{"compound": "clean RuAl(110) slab", "system": "surface Ru atom (bonded to 6 Al and 4 Ru, and to C of the adsorbate; 0.1 Å above the adsorbate-free surface's top heavy atom) beside reacted COS (split into CO (on Ru) and S (on Al and Ru)), 1.00 nm⁻² coverage", "method": "PBEsol ΔSCF on r2SCAN+rVV10 geometries", "remark": "its lab check passed, but had no case like this; other products may be lower", "Ru 3d5/2 relative binding energy (substrate line set to zero) [eV]": 0.54}